reaction of the OH⁻ anion with ZrF3–OZr(OH)3 (model compound for ZrO2) that cleaves the Zr–O linkage in water, microsolvated by 3 additional H2O, c(etchant) = 1 mol/L, bond hydrolysis by ωB97M-V/SMD//B3LYP-D4 (remark: this method missed its lab check; includes the metal's uptake of water; the metal may hold too few waters; forms with a further bridge, which can be much lower, were left out) => electronic barrier to Zr–O bond scission measured from the separated reactants -187.3 kJ mol⁻¹